DFT results

| Formula | Symmetry | System | Theory | Remark | Isotropic ¹¹⁹Sn hyperfine coupling a [MHz] | Axial ¹¹⁹Sn hyperfine coupling b (A∥ = a + 2b) [MHz] |
|---|---|---|---|---|---|---|
| rutile SnO2 | P42/mnm | Mg on Sn's site, charge 0, spin 1, about C2v symmetry, nucleus: Sn with 6 O at 1.99 to 2.18 Å, 2.18 Å from the atom with the most spin, mean of 2 alike | PBEsol on HSE06 geometries | not a gapped ground state in this method; the isotropic part lacks core polarization | 87.0 | 2.32 |